First-principles data

CoMn in Pm-3m / HISS / theoretical electronic band gap: 0.00 eV
ZrTl<sub>2</sub>Br<sub>5</sub>I in I4mm / TASK / hole effective mass (harmonic mean over directions): 1.453 m_0
TiCa<sub>2</sub>O<sub>4</sub> in I4/mmm, same cell size and shape as Ca<sub>2</sub>SiO<sub>4</sub> / optPBE-vdW / theoretical electronic band gap: 2.29 eV
Li2BaCaAs2 in P-3m1 / DFT-PBEsol / min. optical phonon freq. at Γ (imag. as negative): 72.98 cm⁻¹